Relaxed structures from a DFT study of RuCl4 adsorbed on Ru(0001) precovered with 7.9 NH per nm²

They can include metastable forms and reference structures, such as a clean host or a free molecule. Learned potentials proposed many of the starting structures, and made any amorphous part.

A slab (Cl4H8N8Ru65), relaxed in rev-vdW-DF2 with the first 32 atoms held:
85
Lattice="10.8425 0 0 -5.4212 9.3898 0 0 0 22.5" pbc="T T F"
Ru 0 1.565 6
Ru 2.711 1.565 6
Ru 5.421 1.565 6
Ru 8.132 1.565 6
Ru -1.355 3.912 6
Ru 1.355 3.912 6
Ru 4.066 3.912 6
Ru 6.777 3.912 6
Ru -2.711 6.26 6
Ru 0 6.26 6
Ru 2.711 6.26 6
Ru 5.421 6.26 6
Ru -4.066 8.607 6
Ru -1.355 8.607 6
Ru 1.355 8.607 6
Ru 4.066 8.607 6
Ru 1.355 0.783 8.138
Ru 4.066 0.783 8.138
Ru 6.777 0.783 8.138
Ru 9.487 0.783 8.138
Ru 0 3.13 8.138
Ru 2.711 3.13 8.138
Ru 5.421 3.13 8.138
Ru 8.132 3.13 8.138
Ru -1.355 5.477 8.138
Ru 1.355 5.477 8.138
Ru 4.066 5.477 8.138
Ru 6.777 5.477 8.138
Ru -2.711 7.825 8.138
Ru 0 7.825 8.138
Ru 2.711 7.825 8.138
Ru 5.421 7.825 8.138
Ru 6.79 3.924 10.23
Ru 2.702 6.24 10.246
Ru 1.337 8.611 10.247
Ru 4.071 8.611 10.249
Ru -0.011 1.585 10.269
Ru 2.72 1.571 10.274
Ru 5.424 1.57 10.277
Ru 8.146 1.584 10.281
Ru -1.338 3.894 10.272
Ru 1.339 3.921 10.258
Ru 4.072 3.91 10.278
Ru -2.723 6.283 10.271
Ru 0.012 6.263 10.301
Ru 5.446 6.26 10.279
Ru -4.054 8.589 10.271
Ru -1.362 8.59 10.26
Ru 2.74 7.841 12.234
Ru 4.095 5.539 12.349
Ru 9.426 0.738 12.438
Ru 1.342 0.774 12.415
Ru 6.844 0.777 12.352
Ru 4.089 0.874 12.43
Ru 2.8 3.1 12.437
Ru 5.371 3.098 12.428
Ru 8.124 3.105 12.442
Ru 1.384 5.54 12.428
Ru 6.749 5.483 12.444
Ru 0.075 7.815 12.425
Ru 5.351 7.794 12.437
Ru 0.02 3.132 12.515
Ru -1.354 5.475 12.456
Ru -2.701 7.842 12.516
N -0.034 1.512 13.634
N 6.707 3.871 13.645
N 1.484 3.957 13.625
N -4.13 8.603 13.636
N -1.248 8.692 13.619
N -1.367 3.903 13.684
N -2.721 6.25 13.682
N 4.086 2.357 13.78
Cl 1.226 6.968 14.476
H -1.181 8.677 14.645
H -0.083 1.397 14.661
H -1.383 3.878 14.712
H 6.704 3.865 14.673
H 1.501 4.018 14.652
H -2.748 6.244 14.71
Ru 3.255 8.151 14.689
H -4.254 8.616 14.664
Cl 7.258 0.69 14.792
H 4.12 2.372 14.805
Cl 4.229 5.961 14.785
Cl 4.885 9.095 16.083

A slab (Cl4H8N8Ru65), relaxed in rev-vdW-DF2 with the first 32 atoms held:
85
Lattice="10.8425 0 0 -5.4212 9.3898 0 0 0 22.5" pbc="T T F"
Ru 0 1.565 6
Ru 2.711 1.565 6
Ru 5.421 1.565 6
Ru 8.132 1.565 6
Ru -1.355 3.912 6
Ru 1.355 3.912 6
Ru 4.066 3.912 6
Ru 6.777 3.912 6
Ru -2.711 6.26 6
Ru 0 6.26 6
Ru 2.711 6.26 6
Ru 5.421 6.26 6
Ru -4.066 8.607 6
Ru -1.355 8.607 6
Ru 1.355 8.607 6
Ru 4.066 8.607 6
Ru 1.355 0.783 8.138
Ru 4.066 0.783 8.138
Ru 6.777 0.783 8.138
Ru 9.487 0.783 8.138
Ru 0 3.13 8.138
Ru 2.711 3.13 8.138
Ru 5.421 3.13 8.138
Ru 8.132 3.13 8.138
Ru -1.355 5.477 8.138
Ru 1.355 5.477 8.138
Ru 4.066 5.477 8.138
Ru 6.777 5.477 8.138
Ru -2.711 7.825 8.138
Ru 0 7.825 8.138
Ru 2.711 7.825 8.138
Ru 5.421 7.825 8.138
Ru -0.001 1.537 10.237
Ru 5.42 6.279 10.236
Ru -1.356 8.601 10.237
Ru 1.358 8.598 10.236
Ru 2.71 1.564 10.294
Ru 5.418 1.574 10.264
Ru 8.129 1.563 10.296
Ru -1.364 3.914 10.257
Ru 1.368 3.916 10.257
Ru 4.064 3.911 10.268
Ru 6.78 3.909 10.27
Ru -2.707 6.261 10.299
Ru 0 6.258 10.294
Ru 2.699 6.259 10.295
Ru -4.075 8.613 10.267
Ru 4.075 8.614 10.262
Ru 0 3.139 12.241
Ru 2.666 3.127 12.411
Ru 8.181 3.126 12.414
Ru -1.356 5.491 12.413
Ru 1.354 5.492 12.414
Ru 4.053 5.522 12.416
Ru 6.792 5.517 12.418
Ru -2.688 7.814 12.399
Ru 0.005 7.787 12.421
Ru 2.695 7.815 12.4
Ru 4.072 0.785 12.458
Ru 6.769 0.783 12.458
Ru 1.363 0.901 12.457
Ru 9.479 0.896 12.452
Ru 5.424 3.125 12.523
Ru 5.42 7.836 12.488
N 3.97 3.964 13.621
N 6.876 3.962 13.625
N -1.354 8.538 13.647
N -4.014 8.667 13.602
N 4.021 8.668 13.607
N 5.421 1.552 13.711
N 5.425 6.264 13.678
N 1.362 8.537 13.65
Cl 1.639 2.198 14.648
Cl 9.206 2.207 14.647
Ru 0.006 3.89 14.617
H 3.881 3.964 14.645
H 6.964 3.959 14.65
H -3.987 8.701 14.629
H 3.998 8.703 14.635
H 5.423 1.541 14.739
H 5.426 6.261 14.706
H -1.335 8.486 14.673
H 1.349 8.48 14.677
Cl -1.605 5.57 14.928
Cl 1.618 5.567 14.935

A slab (Cl4H8N8Ru65), relaxed in rev-vdW-DF2 with the first 32 atoms held:
85
Lattice="10.8425 0 0 -5.4212 9.3898 0 0 0 22.5" pbc="T T F"
Ru 0 1.565 6
Ru 2.711 1.565 6
Ru 5.421 1.565 6
Ru 8.132 1.565 6
Ru -1.355 3.912 6
Ru 1.355 3.912 6
Ru 4.066 3.912 6
Ru 6.777 3.912 6
Ru -2.711 6.26 6
Ru 0 6.26 6
Ru 2.711 6.26 6
Ru 5.421 6.26 6
Ru -4.066 8.607 6
Ru -1.355 8.607 6
Ru 1.355 8.607 6
Ru 4.066 8.607 6
Ru 1.355 0.783 8.138
Ru 4.066 0.783 8.138
Ru 6.777 0.783 8.138
Ru 9.487 0.783 8.138
Ru 0 3.13 8.138
Ru 2.711 3.13 8.138
Ru 5.421 3.13 8.138
Ru 8.132 3.13 8.138
Ru -1.355 5.477 8.138
Ru 1.355 5.477 8.138
Ru 4.066 5.477 8.138
Ru 6.777 5.477 8.138
Ru -2.711 7.825 8.138
Ru 0 7.825 8.138
Ru 2.711 7.825 8.138
Ru 5.421 7.825 8.138
Ru 2.728 1.578 10.246
Ru 6.771 3.91 10.234
Ru 2.702 6.246 10.236
Ru 1.339 8.609 10.236
Ru 4.071 8.61 10.249
Ru -0.013 1.566 10.292
Ru 5.413 1.563 10.269
Ru 8.151 1.575 10.28
Ru -1.349 3.903 10.268
Ru 1.353 3.91 10.275
Ru 4.058 3.91 10.27
Ru -2.719 6.272 10.268
Ru 0.005 6.261 10.3
Ru 5.439 6.27 10.278
Ru -4.069 8.6 10.294
Ru -1.361 8.605 10.275
Ru 2.733 7.839 12.231
Ru 6.808 0.787 12.346
Ru 5.407 3.122 12.33
Ru 4.089 5.503 12.343
Ru 9.421 0.728 12.442
Ru 4.115 0.838 12.436
Ru 2.788 3.138 12.437
Ru 1.379 5.548 12.419
Ru 0.08 7.806 12.421
Ru 5.339 7.793 12.441
Ru 1.372 0.79 12.529
Ru -0.014 3.137 12.516
Ru 8.099 3.102 12.453
Ru -1.366 5.468 12.456
Ru 6.735 5.463 12.453
Ru -2.71 7.809 12.519
N 1.455 3.99 13.619
N -1.232 8.647 13.622
N -0.091 1.526 13.656
N 2.83 1.627 13.713
N 6.652 3.841 13.666
N -1.395 3.903 13.691
N -2.736 6.224 13.688
N -4.146 8.544 13.656
Cl 1.243 6.973 14.467
H 1.474 4.053 14.646
H -1.164 8.629 14.648
H -0.146 1.429 14.686
H 2.836 1.626 14.741
H 6.655 3.843 14.694
H -1.411 3.885 14.719
H -2.756 6.214 14.716
Ru 3.267 8.154 14.681
H -4.258 8.543 14.685
Cl 7.264 0.685 14.787
Cl 4.231 5.964 14.782
Cl 4.891 9.095 16.096

A slab (Cl4H8N8Ru65), relaxed in rev-vdW-DF2 with the first 32 atoms held:
85
Lattice="10.8425 0 0 -5.4212 9.3898 0 0 0 22.5" pbc="T T F"
Ru 0 1.565 6
Ru 2.711 1.565 6
Ru 5.421 1.565 6
Ru 8.132 1.565 6
Ru -1.355 3.912 6
Ru 1.355 3.912 6
Ru 4.066 3.912 6
Ru 6.777 3.912 6
Ru -2.711 6.26 6
Ru 0 6.26 6
Ru 2.711 6.26 6
Ru 5.421 6.26 6
Ru -4.066 8.607 6
Ru -1.355 8.607 6
Ru 1.355 8.607 6
Ru 4.066 8.607 6
Ru 1.355 0.783 8.138
Ru 4.066 0.783 8.138
Ru 6.777 0.783 8.138
Ru 9.487 0.783 8.138
Ru 0 3.13 8.138
Ru 2.711 3.13 8.138
Ru 5.421 3.13 8.138
Ru 8.132 3.13 8.138
Ru -1.355 5.477 8.138
Ru 1.355 5.477 8.138
Ru 4.066 5.477 8.138
Ru 6.777 5.477 8.138
Ru -2.711 7.825 8.138
Ru 0 7.825 8.138
Ru 2.711 7.825 8.138
Ru 5.421 7.825 8.138
Ru 6.794 3.914 10.224
Ru 2.696 6.247 10.24
Ru 5.418 6.258 10.23
Ru -4.052 8.596 10.249
Ru -1.359 8.588 10.241
Ru -0.012 1.592 10.264
Ru 2.708 1.566 10.285
Ru 5.426 1.557 10.275
Ru 8.152 1.589 10.292
Ru -1.336 3.9 10.26
Ru 1.34 3.922 10.258
Ru 4.07 3.911 10.271
Ru -2.73 6.287 10.306
Ru 0.02 6.274 10.277
Ru 1.341 8.611 10.264
Ru 4.073 8.61 10.284
Ru 4.076 5.524 12.331
Ru 2.731 7.855 12.315
Ru 1.337 0.756 12.427
Ru 6.833 0.784 12.362
Ru 4.068 0.858 12.43
Ru 2.808 3.108 12.445
Ru 5.377 3.081 12.442
Ru 8.127 3.136 12.432
Ru -1.377 5.486 12.354
Ru 1.399 5.537 12.431
Ru 6.771 5.459 12.45
Ru 0.047 7.791 12.425
Ru 9.425 0.724 12.457
Ru 0.005 3.147 12.52
Ru -2.698 7.811 12.463
Ru 5.42 7.804 12.474
N -0.036 1.52 13.624
N 1.485 3.955 13.631
N 5.374 6.206 13.647
N -1.296 8.639 13.606
N 6.747 3.85 13.665
N -1.393 4 13.676
N -4.053 8.593 13.691
N 4.082 2.336 13.784
Cl 1.109 6.962 14.463
H -1.226 8.632 14.632
H -0.123 1.393 14.658
H 6.749 3.837 14.693
H -1.438 3.948 14.702
H 1.506 4.028 14.657
H 5.286 6.189 14.681
H -4.142 8.612 14.718
Cl 6.918 0.779 14.789
H 4.108 2.341 14.81
Ru 2.995 8.344 14.813
Cl 9.96 0.172 16.105
Cl 3.708 6.516 16.103
